Calculated properties

PBE with spin-orbit coupling predicts that rhombohedral BiHgF₃ [R3m, #160] has a spin-splitting energy at the top of the valence band at the PBE level of 2 meV, a PBE Rashba coefficient αR at the VBM of 0.05 eV Å, a PBE spin splitting at the conduction band minimum of 638 meV, a Rashba parameter at the conduction band minimum (PBE) of 2.34 eV Å and a uniaxial fraction of the spin texture at the conduction band minimum in PBE of 50 %.